First-principles data

At the HSE06 level, F on O's site next to N on O's site in α-Al2O3 (space group R-3c) (charge -1, spin 1/2, about C1 symmetry, nucleus: O with 4 Al at 1.83 to 1.95 Å, 1.88 Å from the atom with the most spin) (remark: this charge is never the stable one) shows a ¹⁷O Fermi contact term of -99.7 MHz, a uniaxial hyperfine constant b of the oxygen-17 nucleus (A∥ = a + 2b) of -5.72 MHz, a ¹⁷O NQCC of 2.57 MHz, an EFG asymmetry parameter η of 0.30, a Voronoi atomic spin population ρ of 0.055 electrons and a Ns↑ − Ns↓ in the atom's PAW sphere of 0.010 electrons.

At the HSE06 level, the H–Ta complex (H_i–Ta_Hf) in monoclinic HfO2 (charge -1, spin 1/2, about C1 symmetry, nucleus: O with 2 Hf at 2.01 to 2.09 Å, 1 Ta at 2.09 Å and 1 H at 2.14 Å, 2.09 Å from the atom with the most spin) shows a ¹⁷O Fermi contact term of 2.83 MHz, a uniaxial hyperfine constant b of the oxygen-17 nucleus (A∥ = a + 2b) of -4.15 MHz, a ¹⁷O NQCC of -2.03 MHz, an EFG asymmetry parameter η of 0.78, a Voronoi atomic spin population ρ of 0.039 electrons and a site-projected net spin of p character (PAW sphere) of 0.007 electrons.

According to r2SCAN on HSE06 geometries, the F–F complex (F_i–F_O) in monoclinic ZrO2 (charge -1, spin 1/2, on the O site with 3 Zr at a mean 2.09 Å, about C1 symmetry, nucleus: O with 4 Zr at 2.13 to 2.30 Å, 2.3 Å from the atom with the most spin) (remark: in a test radical the isotropic part was over 25% off the all-electron value) has a ¹⁷O Fermi contact term of -4.33 MHz and a uniaxial hyperfine constant b of the oxygen-17 nucleus (A∥ = a + 2b) of -3.14 MHz.

According to r2SCAN on HSE06 geometries, the vacancy–Ta complex (VO–TaHf) in HfZrO4 (space group #7) (polar orthorhombic phase, Hf and Zr in alternate (001) planes, charge -2, spin 1/2, on the O site with 1 Hf and 2 Zr at a mean 2.11 Å, about C1 symmetry, nucleus: O with 1 Hf at 2.05 Å, 1 Ta at 2.12 Å and 1 Zr at 2.15 Å, 2.12 Å from the atom with the most spin) (remark: in a test radical the isotropic part was over 25% off the all-electron value) has a ¹⁷O Fermi contact term of -9.25 MHz and a uniaxial hyperfine constant b of the oxygen-17 nucleus (A∥ = a + 2b) of -4.52 MHz.

At the DD-PBE0 on HSE06 geometries level, Si-site Ir (IrSi) in alpha-quartz SiO2 (space group #154) (charge -1, spin 1, about C2 symmetry, nucleus: O with 1 Si at 1.60 Å and 1 Ir at 1.94 Å, 1.94 Å from the atom with the most spin, mean of 2 alike) shows a ¹⁷O Fermi contact term of -4.22 MHz, a uniaxial hyperfine constant b of the oxygen-17 nucleus (A∥ = a + 2b) of -7.39 MHz and a Voronoi atomic spin population ρ of 0.134 electrons.

At the DD-PBE0 on HSE06 geometries level, Al on Si's site next to a vacancy of O in HfSiO4 (space group I41/amd) (charge 0, spin 1/2, about Cs symmetry, nucleus: O with 1 Al at 1.72 Å and 2 Hf at 2.11 to 2.13 Å, 1.72 Å from the atom with the most spin) shows a ¹⁷O Fermi contact term of -35.5 MHz, a uniaxial hyperfine constant b of the oxygen-17 nucleus (A∥ = a + 2b) of -8.26 MHz and a Voronoi atomic spin population ρ of 0.055 electrons.

At the DD-PBE0 on HSE06 geometries level, the N–N complex (NO–NO) in anatase TiO2 (charge -1, spin 1/2, about C1 symmetry, nucleus: O with 3 Ti at 1.89 to 2.02 Å, 2.8 Å from the atom with the most spin) (remark: this charge is never the stable one) shows a ¹⁷O Fermi contact term of -8.54 MHz, a uniaxial hyperfine constant b of the oxygen-17 nucleus (A∥ = a + 2b) of -3.55 MHz, a ¹⁷O NQCC of -0.90 MHz and a Voronoi atomic spin population ρ of 0.021 electrons.

According to HSE06, Li on Zn's site next to W on In's site in InGaZnO4 (space group P2/m) (Ga and Zn ordered in rows, charge +1, spin 1/2, on the In site with 6 O at a mean 2.19 Å, about C1 symmetry, nucleus: O with 1 W at 2.00 Å, 1 Zn at 2.06 Å and 2 In at 2.22 to 2.24 Å, 2.0 Å from the atom with the most spin) (remark: sensitive to the k-mesh) has a ¹⁷O Fermi contact term of -2.98 MHz, a uniaxial hyperfine constant b of the oxygen-17 nucleus (A∥ = a + 2b) of -6.12 MHz, a ¹⁷O NQCC of -0.95 MHz, an EFG asymmetry parameter η of 0.76, a Voronoi atomic spin population ρ of 0.047 electrons and a site-projected net spin of p character (PAW sphere) of 0.015 electrons.

At the HSE06 level, the Ge–Ca complex (GeGa–CaGa) in β-Ga2O3 (charge +1, spin 1/2, on the Ga site with 4 O at a mean 1.84 Å and the Ga site with 6 O at a mean 2.00 Å, about C1 symmetry, nucleus: O with 3 Ga at 1.85 to 1.96 Å, 2.74 Å from the atom with the most spin) shows a ¹⁷O Fermi contact term of -9.19 MHz, a uniaxial hyperfine constant b of the oxygen-17 nucleus (A∥ = a + 2b) of -7.87 MHz, a ¹⁷O NQCC of 6.84 MHz, an EFG asymmetry parameter η of 0.09, a Voronoi atomic spin population ρ of 0.042 electrons and a Ns↑ − Ns↓ in the atom's PAW sphere of 0.001 electrons.

According to PBEsol on HSE06 geometries, Sn-site Tc (TcSn) in rutile SnO2 (charge 0, spin 3/2, about D2h symmetry, nucleus: O with 3 Sn at 2.06 Å, 4.26 Å from the atom with the most spin, mean of 8 alike) has a ¹⁷O Fermi contact term of -0.93 MHz, a uniaxial hyperfine constant b of the oxygen-17 nucleus (A∥ = a + 2b) of -0.23 MHz, a ¹⁷O NQCC of 6.55 MHz and a Voronoi atomic spin population ρ of 0.003 electrons.

According to HSE06, Mg-site Zr (ZrMg) in B1 MgO (charge 0, spin 1, about D4h symmetry, nucleus: O with 6 Mg at 2.08 to 2.12 Å, 4.73 Å from the atom with the most spin, mean of 8 alike) has a ¹⁷O Fermi contact term of -0.49 MHz, a uniaxial hyperfine constant b of the oxygen-17 nucleus (A∥ = a + 2b) of -0.13 MHz, a ¹⁷O NQCC of 0.31 MHz, an EFG asymmetry parameter η of 0.07 and a Voronoi atomic spin population ρ of 0.001 electrons.

At the PBEsol on HSE06 geometries level, Y-site Al (AlY) in cubic Y2O3 (charge +2, spin 1, on the Y site with 6 O at a mean 2.28 Å, about C2 symmetry, nucleus: O with 4 Y at 2.22 to 2.38 Å, 2.74 Å from the atom with the most spin, mean of 2 alike) shows a ¹⁷O Fermi contact term of -5.37 MHz, a uniaxial hyperfine constant b of the oxygen-17 nucleus (A∥ = a + 2b) of -9.62 MHz and a Voronoi atomic spin population ρ of 0.126 electrons.